With DFT (PBEsol), we obtain for Cd5Se4Te in C2/m a density of states N(E) averaged over approximately E$_F$ ± 0.2 eV of 0.250 states/eV per atom.
With rev-vdW-DF2, we obtain for La3PAs2 in Immm (remark: without LO-TO splitting) an ω$_{max}$(Γ) of 230 cm-1.